Simulation summary

WMoAl10 (space group P312), neutral W-on-Al antisite (site 2 of 5), 36-atom cell by PBEsol → electronic DOS in a window of about ±0.4 eV centered on the Fermi energy 0.303 states/eV per atom
Be$_2$CdS$_2$Se (space group Cc, monoclinic) by HSE06 → mean nearest-neighbour (NN) distance of sulfur for a coordination number of 2 2.146 Å, mean nearest-neighbour (NN) distance of selenium for a coordination number of 2 2.206 Å